{"formula": "Lu2Mn2O7", "sg": "Fd-3m", "xc": "HSE03", "largest atomic spin magnetic moment [μB]": 2.672}
{"formula": "Cu3MgO4", "sg": "P-43m", "case": "at 12 GPa", "xc": "DFT (PBE)", "largest atomic spin magnetic moment [μB]": 0.496}
{"formula": "In2Co2Ba4O9", "sg": "Fmmm", "xc": "PBE+U", "largest atomic spin magnetic moment [μB]": 2.510}
{"formula": "YCrO3 (yttrium chromite)", "sg": "R-3c", "xc": "DFT (PBE)", "largest atomic spin magnetic moment [μB]": 2.250, "measured": "YCrO3 (orthorhombic perovskite, Pnma): ordered moment 3 μB (for Cr, neutron diffraction)"}